Compound & Space group & Method & Bulk modulus B0 [GPa] \\
\hline
ZrTa2Hf3 & P4/mmm & SevenNet-0 (machine-learned potential) & 109 \\
SnSi2Ge4C & Pm, No. 6 & PET-MAD-S 1.6 (machine-learned potential) & 79 \\
HgCd4SSe4 & Imm2, No. 44 & PET-OMAD-S (machine-learned potential) & 53 \\
Ba2TaNbO6 & Fm-3m, No. 225 & PBEsol & 191 \\